First-principles data

| Formula | Space group | System | Method | Remark | Result |
|---|---|---|---|---|---|
| ruthenium | P6_3/mmc | pair of substitutional Ti and P atoms on the Ru sublattice, 2.78 Å pair in a 96-site cell, parent sites 2.65 Å apart, 2 host atoms common to both first shells | r2SCAN | this method missed its lab check on indium's pairs in Cu and Ag; the interaction reaches far, so further shells and periodic images may matter | pair binding energy (positive when binding is favorable) 0.224 eV |
| single Cs atom on Se-deficient freestanding monolayer 1T-HfSe2, one Se atom removed from the top surface | - | - | HSE06+rVV10 on r2SCAN+rVV10 geometries | the same calculation in r2SCAN+rVV10 missed its lab check | binding energy at the most stable site, relative to the free atom (positive = bound) 2.58 eV; ΔE_min (ref. adatom on pristine sheet) 0.22 eV |
| nickel monosilicide | Pnma | F-O pair (F off-centre on a vacant Si site and O off-centre on a vacant Ni site), MnP-type structure, 96-site supercell | RPBE on rescaled r2SCAN geometries | not checked against measurements; may include binding to the vacancies beside the guests; the two sharing one site, which wasn't tried, may be lower; the interaction reaches far, so further shells and periodic images may matter | binding energy (most stable structure identified, positive for attraction and negative for repulsion) 0.952 eV |
| aluminum | Fm-3m | Cu on one Al site paired with F displaced from the center of a second, vacant Al site, 108-site supercell, pair separation 3.28 Å, lattice-site separation 3.99 Å, 2 common host neighbors, F coordinated by 3 Al | RPBE on rescaled r2SCAN geometries | the same calculation in r2SCAN missed its lab check on indium's pairs in Cu and Ag; may include binding to the vacancy beside F; may not be converged with the k-mesh | pair binding energy (positive when binding is favorable) 0.019 eV |
| niobium | Im-3m | interstitial H paired with interstitial N, supercell of 108 sites, d(H–N) = 2.17 Å, 3 host neighbors in common, CN(H–Nb) = 4, CN(N–Nb) = 6 | PBEsol on rescaled r2SCAN geometries | not checked against measurements; the interaction reaches far, so further shells and periodic images may matter | pair binding energy (positive when binding is favorable) -0.423 eV |
| ruthenium aluminide | Pm-3m | pair of carbon interstitials, CsCl prototype, 108-site supercell, pair distance 1.51 Å, 3 common host neighbours, both C coordinated by 2 Al and 4 Ru | RPBE on rescaled r2SCAN geometries | not checked against measurements | pair binding energy (positive when binding is favorable) -0.395 eV |
| Mo | Im-3m | C-N pair (interstitial C and interstitial N), 108-site supercell, 3.11 Å apart, sharing 2 host neighbours, C beside 6 Mo, N beside 6 Mo | PBEsol on rescaled r2SCAN geometries | not checked against measurements; the interaction reaches far, so further shells and periodic images may matter | pair binding energy (positive when binding is favorable) 0.306 eV |
| Zr single atom on pristine 1T-phase SnS2 monolayer, free-standing | - | - | HSE06+rVV10 on r2SCAN+rVV10 geometries | the same calculation in r2SCAN+rVV10 missed its lab check; may not be converged; a lower state that displaces an atom of the sheet isn't counted | binding energy at the most stable site, relative to the free atom (positive = bound) 6.16 eV |
| Cu | Fm-3m | Mn-Ti pair (Mn on Cu's site and Ti on Cu's site), 108-site supercell, 4.40 Å apart, on lattice sites 4.37 Å apart, sharing 2 host neighbours | r2SCAN | this method missed its lab check on indium's pairs in Cu and Ag | pair binding energy (positive when binding is favorable) 0.025 eV |
| one N atom on free-standing monolayer h-BN with a 21.8° tilt grain boundary of pentagons and heptagons containing B–B bonds | - | relaxed defect not equivalent on both faces, the upper face chosen by convention | RPBE-D3(0) on r2SCAN+rVV10 geometries | barely checked against measurements | binding energy at the most stable site (relative to the free atom, positive if bound) 4.54 eV; adsorption energy referenced to ½ N2, at the deepest site 0.49 eV; ΔE_trap at the deepest site (relative to a pristine-sheet adatom, negative if trapped) -4.13 eV |
| Co | Fm-3m | Mn-H pair (Mn on Co's site and interstitial H), 108-site supercell | PBEsol on rescaled r2SCAN geometries | not checked against measurements | binding energy (most stable structure identified, positive for attraction and negative for repulsion) 0.064 eV |
| Ir | Fm-3m | Al-F pair (Al on Ir's site and F off-centre on a vacant Ir site), 108-site supercell, 4.23 Å apart, on lattice sites 3.85 Å apart, sharing no host neighbours, F beside 3 Ir | PBEsol on rescaled r2SCAN geometries | the same calculation in r2SCAN missed its lab check on indium's pairs in Cu and Ag; may include binding to the vacancy beside F | pair binding energy (positive when binding is favorable) -0.158 eV |
| isolated Sr atom on substrate-free 1H-MoTe2 single layer with a through-thickness Te divacancy, one Te atom missing from each face at the same lateral site | - | - | HSE06+rVV10 on r2SCAN+rVV10 geometries | the same calculation in r2SCAN+rVV10 missed its lab check | binding energy at the most stable site, relative to the free atom (positive = bound) 5.43 eV; saddle-point energy for passing through, measured from the free-atom limit -3.10 eV; ΔE_min (ref. adatom on pristine sheet) -3.95 eV; ETS for penetration vs. adatom on the pristine sheet -1.61 eV |
| one Ca atom on free-standing pristine monolayer 1T-SnS2 | - | - | HSE06+rVV10 on r2SCAN+rVV10 geometries | the same calculation in r2SCAN+rVV10 missed its lab check; a lower state that displaces an atom of the sheet isn't counted | binding energy at the most stable site, relative to the free atom (positive = bound) 3.80 eV |
| one Ta atom on free-standing intact monolayer h-BN under 2% biaxial tension | - | - | rev-vdW-DF2 on r2SCAN+rVV10 geometries | the same calculation in r2SCAN+rVV10 missed its lab check | binding energy at the most stable site, relative to the free atom (positive = bound) 0.80 eV; saddle-point energy for passing through, measured from the free-atom limit 2.63 eV |